Calculations on a nickel-for-carbon substitution (Ni_C) in 4H-silicon carbide (4H phase, neutral defect at the cubic (k) C site, averaged over crystal directions) with r2SCAN + T-matrix and Boltzmann transport (remark: this method missed its lab check; rough, as it's largely extrapolated to long waves) yield a 300 K lattice thermal conductivity at a defect density of 1E21 cm-3 of 39.1 W/(m·K).